* Al2WO6 (space group P-31m), -1.2% biaxial strain in the (0001) plane: GGA-PBEsol (remark: without LO-TO splitting) highest phonon wavenumber at q = 0 (without LO–TO splitting) 875 cm^-1
* ZnSi (space group R-3m, #166), cell parameters taken from ZnAl: GGA-PBEsol (ρλ)_c 6.069 10⁻¹⁶ Ω m²
* rock-salt magnesium sulfide (space group Fm-3m, #225): r²SCAN Voigt–Reuss–Hill shear modulus 58.08 GPa, modulus of elasticity (Hill average) 140.5 GPa, structural energy difference relative to the P42/mnm form -49.76 meV/atom, VRH Poisson's ratio 0.210, v_L (polycrystal) 7.695 km/s
* Mo2Sn3Pb (space group Fmm2): PET-OMat-S (machine-learned potential) cell volume per atom 21.6 A^3/atom
* NiPt (space group R-3m, #166), (10-10) plane strained biaxially by +0.75%: rev-vdW-DF2 magnetic moment 0.48 μB per atom; vs lab value: unstrained NiPt (disordered, Fm-3m): saturation moment per atom 0.25 μB (disordered, vibrating sample magnetometer)
* HfPt2Se5Te (space group P3m1, #156), -2.4% biaxial strain in (0001), no Poisson relaxation: r²SCAN+D3(BJ) strain energy per atom 16.12 meV/atom, mean in-plane normal stress in the tension-positive convention -4.751 GPa
* CaMo2O5 (space group P2_1/m, #11), (100) plane strained biaxially by +1.5%: HSE03 cell volume per atom 13.2 A^3/atom
* CsKH2I4 (space group I422, #97), under 0.5 GPa pressure: HSE volume change -5.444 %
* BaZn2InSn (space group I-4m2, #119): PET-MAD-S 1.6 (machine-learned potential) elastic constant C44 40.80 GPa, VRH Poisson's ratio 0.225, v_L (polycrystal) 3.585 km/s, v_t (polycrystal) 2.135 km/s, θ_D from the mean sound velocity 240.1 K
* A15 Mo3Al: vdW-DF-cx density of states N(E) averaged over approximately E_F ± 0.4 eV 0.432 states/eV per atom
* PrAuGe (space group P6_3mc, #186): HSEsol computed band gap E_g 0.00 eV
* TlCdBiCl6 (space group P312, #149): r²SCAN static dielectric constant 11.1
* wurtzite GaN (space group P63mc): r²SCAN lattice parameter a 3.189 angstrom, unit-cell parameter c 5.194 angstrom, ρ_calc 6.080 g/cm3, ⟨d_NN⟩ 1.949 angstrom, minimum distance from Ga to any other atom 1.949 angstrom; vs lab value: a = 3.189, c = 5.185 Å (300 K), density 6.15 g/cm³ (wurtzite, 300 K)
* Ir2PdZn4 (space group I4/mmm): GGA-PBEsol lowest ω_opt(Γ) (< 0 if imaginary) 45.70 cm^-1, e-ph resistivity at 300 K (I ∥ ab) 5.904 μΩ·cm, phonon-limited resistivity along the c axis at 300 K 13.01 μΩ·cm, e-ph coupling constant 0.124, electron mean free path λ (300 K) 30.79 nm
* HfZn7 (space group Fm-3m, #225): GGA-PBEsol density of states N(E) averaged over approximately E_F ± 0.2 eV 0.633 states/eV per atom, Voigt–Reuss–Hill shear modulus 28.36 GPa, modulus of elasticity (Hill average) 77.21 GPa, elastic constant C11 110.6 GPa, elastic constant C12 83.86 GPa, elastic constant C44 46.70 GPa
* B3 magnesium selenide, (001) plane strained biaxially by +1.2%: HSE computed band gap E_g 3.56 eV; vs lab value: unstrained MgSe (zincblende, F-43m): band gap 4.0 eV
* TlPS2Se2 (space group C2, #5): LDA (remark: doubtful: it includes the strain energy of another functional's geometry) formation energy per atom -0.16 eV atom⁻¹
* MgZnO2 (space group P3m1, #156), +2% biaxial strain in (0001), no Poisson relaxation: r²SCAN strain energy per atom 9.047 meV/atom, mean in-plane normal stress in the tension-positive convention 6.021 GPa
* LiRhS2 (space group P-3m1, #164): GGA-PBEsol formation energy per atom -0.89 eV atom⁻¹
* HfPdAgAl (space group F-43m): LDA density of states N(E) averaged over approximately E_F ± 0.2 eV 0.390 states/eV per atom, avg. Fermi velocity v_F 5.275 10⁵ m/s, Voigt–Reuss–Hill shear modulus 27.10 GPa, modulus of elasticity (Hill average) 77.10 GPa, elastic constant C11 177.4 GPa, elastic constant C12 159.2 GPa
* RaSrSTe (space group R3m, #160), uniaxial strain ∥ [0001]: +1%: r²SCAN strain energy per atom 0.510 meV/atom, stress along the uniaxial loading direction (positive for tension) 0.451 GPa
* Ti2GaS (space group R3m, #160): GGA-PBEsol θ_D from the mean sound velocity 461.0 K
* Al2PAs (space group R-3m, #166), (0001) plane strained biaxially by +2.4%: r²SCAN lattice parameter a 3.713 angstrom, unit-cell parameter c 35.39 angstrom, ρ_calc 3.769 g/cm3, ⟨d_NN⟩ 2.583 angstrom, shortest As–neighbor distance in the first coordination shell 2.623 angstrom, first-shell As bond distance (max.) 2.654 angstrom
* MgBeGe2AsP3 (space group P1): GGA-PBEsol directional harmonic mean hole mass ⟨1/m_h*⟩⁻¹ 0.269 m_e, Voigt–Reuss–Hill shear modulus 40.45 GPa, modulus of elasticity (Hill average) 102.7 GPa, highest zone-center phonon frequency of the computed cell 532.6 cm^-1, enthalpy of mixing ΔH_mix from the I-4 end members MgBeGe2P4 and MgBeGe2As4 2.09 meV/atom, VRH Poisson's ratio 0.270